Simulation summary

When DyAl3C3 (1 0 0) (Pnma, orthorhombic) is calculated with r2SCAN+rVV10 (remark: may be polar), the surface energy per unit area is 2.15 J/m^2.

We ran DFT (r2SCAN) on InAl3P4 (11-20) (P6_3mc, hexagonal) and found that its surface energy per unit area is 0.86 J/m^2.

When HgZnSn2P4 (1 1 4) (I-42m, tetragonal) is calculated with DFT (r2SCAN) (remark: may be polar), the surface energy per unit area is 0.70 J/m^2.

When Pt8CuAg13Au2 (2 0 -1) (Cm, monoclinic) is calculated with DFT (r2SCAN), the surface energy per unit area is 1.18 J/m^2.

We ran DFT (r2SCAN) on Sc2GaTe (10-11) (P6_3/mmc, hexagonal) and found that its surface energy per unit area is 1.03 J/m^2.

When the (001) surface of Sc2Zr3C3O3 (P21/m) is calculated with DFT (r2SCAN), the surface energy per unit area is 0.51 J/m^2.

We ran DFT (r2SCAN) on La5Y3O12 (2 0 -1) (Pm, monoclinic) and found that its surface energy per unit area is 0.77 J/m^2.

When Ag3AlO4 (3 1 0) (P-43n, cubic) is calculated with DFT (r2SCAN) (remark: perhaps lowered by a distortion), the surface energy per unit area is 0.78 J/m^2.

When Ni2GeSe (0 1 1) (Pmma, orthorhombic) is calculated with r2SCAN+rVV10 (remark: perhaps lowered by a distortion), the surface energy per unit area is 1.04 J/m^2.

We ran DFT (r2SCAN) on the (110) surface of PtZn3 (I4/mmm) and found that its surface energy per unit area is 1.20 J/m^2.

When the (310) surface of W7Mo (Im-3m) is calculated with DFT (r2SCAN), the surface energy per unit area is 4.01 J/m^2.

When the (110) surface of Pt3InN (Pm-3m) is calculated with DFT (r2SCAN) (remark: perhaps lowered by a distortion), the surface energy per unit area is 0.27 J/m^2.

We ran r2SCAN+rVV10 on the (111) surface of Ag2ZnSnTe2S2 (Fmm2) and found that its surface energy per unit area is 0.45 J/m^2.

We ran DFT (r2SCAN) on cubic SnO2 (3 1 1) (Pa-3, cubic) and found that its surface energy per unit area is 1.55 J/m^2.

We ran DFT (LDA) on Sc4NbGe3 (4 1 1) (I4/mcm, tetragonal) and found that its surface energy per unit area is 1.74 J/m^2.

When the (110) surface of GeVO4 (Cmcm) is calculated with DFT (r2SCAN), the surface energy per unit area is 0.47 J/m^2.

We ran DFT (r2SCAN) on MnFeCo (1 0 1) (P2_1/m, monoclinic) and found that its surface energy per unit area is 2.21 J/m^2.

When BaLaZr2AsO5 (0 0 1) (P4/nmm, tetragonal) is calculated with DFT (r2SCAN), the surface energy per unit area is 0.70 J/m^2.

When CdAl6B10 (0001) (P-6m2, hexagonal) is calculated with DFT (r2SCAN), the surface energy per unit area is 0.40 J/m^2.

We ran DFT (r2SCAN) on the (201) surface of AgTiRuO6 (Cmmm) (remark: perhaps lowered by a distortion) and found that its surface energy per unit area is 0.65 J/m^2.

We ran DFT (r2SCAN) on the (001) surface of Sr4In2N (I41/amd) and found that its surface energy per unit area is 0.66 J/m^2.

We ran DFT (r2SCAN) on LiSrBiMoO6 (1 0 0) (P2_1/m, monoclinic) and found that its surface energy per unit area is 0.36 J/m^2.

We ran DFT (r2SCAN) on the (001) surface of Mn7Si2B6 (Pmmn) and found that its surface energy per unit area is 1.93 J/m^2.

We ran DFT (r2SCAN) on the (101) surface of TlHfO(AsO4) (P41) (remark: may be polar) and found that its surface energy per unit area is 0.85 J/m^2.

We ran DFT (r2SCAN) on the (1-10) surface of Zn19Sn(CN2)20 (P1) and found that its surface energy per unit area is 0.38 J/m^2.

When Be2SnSiN4 (2 3 0) (Pc, monoclinic) is calculated with DFT (r2SCAN) (remark: may be polar), the surface energy per unit area is 2.00 J/m^2.

We ran DFT (r2SCAN) on CoNi2CuGa6 (10-10) (P3m1, trigonal) (spin-unpolarized) and found that its surface energy per unit area is 1.37 J/m^2.

When OsSi4P4 (0 1 0) (P1, triclinic) is calculated with DFT (r2SCAN) (remark: may be polar), the surface energy per unit area is 1.46 J/m^2.

When Na3AgMo2O8 (01-12) (R-3m, rhombohedral) (another termination) is calculated with DFT (r2SCAN) (remark: may be polar), the surface energy per unit area is 1.13 J/m^2.

When NaBa2Y3Ag3Te9 (1 1 0) (Cmcm, orthorhombic) is calculated with DFT (r2SCAN), the surface energy per unit area is 0.37 J/m^2.

We ran DFT (r2SCAN) on MgAl2O4 (1 0 0) (Imma, orthorhombic) and found that its surface energy per unit area is 1.98 J/m^2. Measurements on MgAl2O4 (spinel, Fd-3m) find a mean surface energy of 1.8 J/m² (surface enthalpy, average over faces, derived indirectly, oxide melt solution calorimetry).

We ran DFT (r2SCAN) on RbAgZrTeS2 (1 1 0) (P2_1/m, monoclinic) and found that its surface energy per unit area is 0.36 J/m^2.